Calculated properties

CoFe, (110)-oriented film, approximately 10 Å thick, with Ti on the outermost Fe sites / DFT-PBEsol / mean distance to the closest neighbouring atom 2.398 Å / thickness t measured between outermost atomic centres 8.444 Å / substituent–host nearest-neighbor distance in the film 2.456 Å
Mg3SSeTe [P3m1], (11-20) surface, 8.6 Å film / DFT-PBE / mean distance to the closest neighbouring atom 2.515 Å / distance between the top and bottom atomic planes of the slab 7.423 Å / min. internuclear distance 2.373 Å
monoclinic Sn₂S₃Se [Cm], 2D sheet, 1L / r2SCAN+D3(BJ) / mean distance to the closest neighbouring atom 2.592 Å / thickness t measured between outermost atomic centres 3.072 Å / length of lattice vector a 3.701 Å / unit-cell parameter b 6.399 Å
rhombohedral LiYNCl [R3m], (112̄0) facet, 3.5-Å-thick slab / DFT-PBE / mean distance to the closest neighbouring atom 2.131 Å / distance between the top and bottom atomic planes of the slab 2.315 Å / min. internuclear distance 1.991 Å
thenardite (sodium sulfate) [Fddd], (010) facet, 7.3-Å-thick slab / DFT-PBEsol / mean distance to the closest neighbouring atom 1.723 Å / distance between the top and bottom atomic planes of the slab 6.636 Å / min. internuclear distance 1.480 Å
orthorhombic FeCoSeTe [Pmm2], 2D sheet, 1L / rev-vdW-DF2 / mean distance to the closest neighbouring atom 2.333 Å / thickness t measured between outermost atomic centres 2.963 Å / length of lattice vector a 3.710 Å / unit-cell parameter b 3.720 Å
2H-gallium phosphide, (101̄0) facet, 10.1-Å-thick slab / DFT-PBE / mean distance to the closest neighbouring atom 2.341 Å / distance between the top and bottom atomic planes of the slab 8.293 Å / min. internuclear distance 2.275 Å
orthorhombic FeSb₂ (iron diantimonide) [Pnnm], (010) facet, 13.0-Å-thick slab / DFT-PBE / mean distance to the closest neighbouring atom 2.564 Å / distance between the top and bottom atomic planes of the slab 11.83 Å / min. internuclear distance 2.548 Å
Pb₈SeS₇, 2D sheet / DFT-r2SCAN / mean distance to the closest neighbouring atom 2.676 Å / thickness t measured between outermost atomic centres 2.897 Å / length of lattice vector a 8.480 Å / average distance from Se to its 5 nearest neighbors 2.996 Å / average distance from S to its 5 nearest neighbors 2.930 Å
orthorhombic Ta₂C (tantalum hemicarbide) [Pbcn], (001) facet, 8.1-Å-thick slab / DFT-PBEsol / mean distance to the closest neighbouring atom 2.114 Å / distance between the top and bottom atomic planes of the slab 6.633 Å / min. internuclear distance 2.076 Å
TaNbN2 [Imm2], (100) surface, 5.9 Å film / DFT-PBEsol / mean distance to the closest neighbouring atom 2.097 Å / distance between the top and bottom atomic planes of the slab 4.237 Å / min. internuclear distance 2.033 Å
In2Al3P2As3 [R3m], (11-20) surface, 4.1 Å film / DFT-PBEsol / mean distance to the closest neighbouring atom 2.389 Å / distance between the top and bottom atomic planes of the slab 2.891 Å / min. internuclear distance 2.296 Å
IrPtAl3 [P3m1], (11-20) surface, 4.2 Å film / DFT-PBE / mean distance to the closest neighbouring atom 2.496 Å / distance between the top and bottom atomic planes of the slab 2.084 Å / min. internuclear distance 2.474 Å
rhombohedral Li₃InGa [R3m], (112̄0) facet, 4.6-Å-thick slab / DFT-PBE / mean distance to the closest neighbouring atom 2.734 Å / distance between the top and bottom atomic planes of the slab 2.772 Å / min. internuclear distance 2.705 Å
orthorhombic TiCuAl₄ [Amm2], (010) facet, 3.9-Å-thick slab / DFT-PBE / mean distance to the closest neighbouring atom 2.595 Å / distance between the top and bottom atomic planes of the slab 2.765 Å / min. internuclear distance 2.545 Å
orthorhombic Pb₂SeTe [Pmc2₁], (010) facet, 22.6-Å-thick slab / DFT-PBEsol / mean distance to the closest neighbouring atom 2.970 Å / distance between the top and bottom atomic planes of the slab 21.73 Å / min. internuclear distance 2.812 Å
orthorhombic MgZn₂O₃ [Cmc2₁], (100) facet, 9.7-Å-thick slab / DFT-PBEsol / mean distance to the closest neighbouring atom 1.925 Å / distance between the top and bottom atomic planes of the slab 8.096 Å / min. internuclear distance 1.862 Å
BeCo2Si [Fm-3m], (110) surface, 9.4 Å film / DFT-PBEsol / mean distance to the closest neighbouring atom 2.266 Å / distance between the top and bottom atomic planes of the slab 7.676 Å / min. internuclear distance 2.229 Å
hexagonal NbSeTe [P6₃mc], 2D sheet, thickness of 2 layers / rev-vdW-DF2 / mean distance to the closest neighbouring atom 2.673 Å / thickness t measured between outermost atomic centres 10.25 Å / average spacing between adjacent layers 6.730 Å
monoclinic CuIn₂ [C2/m], (010) facet, 7.1-Å-thick slab / DFT-PBE / mean distance to the closest neighbouring atom 2.613 Å / distance between the top and bottom atomic planes of the slab 5.370 Å / min. internuclear distance 2.560 Å
CsGaS₂-mC16, (001) facet, 8.3-Å-thick slab / DFT-PBE / mean distance to the closest neighbouring atom 2.579 Å / distance between the top and bottom atomic planes of the slab 7.336 Å / min. internuclear distance 2.141 Å
orthorhombic TiO₂ (titanium dioxide) [Pnma], (001) facet, 4.5-Å-thick slab / DFT-PBEsol / mean distance to the closest neighbouring atom 1.851 Å / distance between the top and bottom atomic planes of the slab 3.219 Å / min. internuclear distance 1.803 Å
B27 titanium monosilicide, (100) facet, 9.8-Å-thick slab / DFT-PBE / mean distance to the closest neighbouring atom 2.463 Å / distance between the top and bottom atomic planes of the slab 8.150 Å / min. internuclear distance 2.385 Å
L11 PtCu, (101̄0) facet, 5.5-Å-thick slab / DFT-PBE / mean distance to the closest neighbouring atom 2.591 Å / distance between the top and bottom atomic planes of the slab 4.588 Å / min. internuclear distance 2.550 Å